Computed values

| formula | theory | result |
|---|---|---|
| SiHFClI as modeled | r2SCAN-D4 | lattice energy 44.2 kJ/mol; volume occupied by one mole 74.5 cm³/mol; D_calc 2.83 g/cc |
| SnHCl2(CH3) | VASP (PBE-TS) | lattice energy 74.4 kJ/mol; volume occupied by one mole 80.1 cm³/mol |
| CCl₄ as modeled | Quantum ESPRESSO (B86bPBE-XDM) | lattice energy 37.1 kJ/mol; volume occupied by one mole 77.0 cm³/mol |
| CF(CH₃)₂(CN) as modeled | r2SCAN-D4 | lattice energy 54.6 kJ/mol; volume occupied by one mole 71.2 cm³/mol |
| SnHBr(CH₃)₂ as modeled | r2SCAN-D4 | lattice energy 70.6 kJ/mol; volume occupied by one mole 82.1 cm³/mol |
| CH2ClI | VASP (PBE-MBD) | lattice energy 44.8 kJ/mol |
| GeCl₃(CN) as modeled | VASP (PBE-MBD) | lattice energy 44.1 kJ/mol; volume occupied by one mole 96.0 cm³/mol |
| CBr₃(CN) as modeled | Our DFT code (PBE-D3) | lattice energy 61.6 kJ/mol; volume occupied by one mole 89.5 cm³/mol |